Calculated properties

When an orthorhombic SiS2(010)/cubic GaAs(100) junction is calculated with r2SCAN+rVV10 with HSE06 band edges, the valence band lineup (SiS2 measured from GaAs) is -2.74 eV and the conduction band lineup (SiS2 measured from GaAs) is -0.166 eV.
When Fm-3m NaCl(100) on Fd-3m Ge(110), fit 2 is calculated with r2SCAN+rVV10 with HSE06 band edges, the valence band lineup (NaCl measured from Ge) is -3.25 eV and the conduction band lineup (NaCl measured from Ge) is 2.76 eV.
When a tetragonal SnO(001)/tetragonal HfO2(100) junction is calculated with r2SCAN+rVV10 with HSE06 band edges, the valence band lineup (SnO measured from HfO2) is 2.73 eV and the conduction band lineup (SnO measured from HfO2) is -3.34 eV.
When an antifluorite K2S(111)/chalcopyrite AgGaTe2(110) junction is calculated with r2SCAN+rVV10 with HSE06 band edges, the valence band lineup (K2S measured from AgGaTe2) is -0.493 eV and the conduction band lineup (K2S measured from AgGaTe2) is 1.80 eV.